Simulation summary

Compound	Symmetry	System	Theory	Theoretical gap between filled and empty levels [eV]
ordered MoSe0.25Te1.75	#156	substitutional In impurity at the Mo site (In_{Mo}) (site 4 of 4), 1 in 12	WC	0.000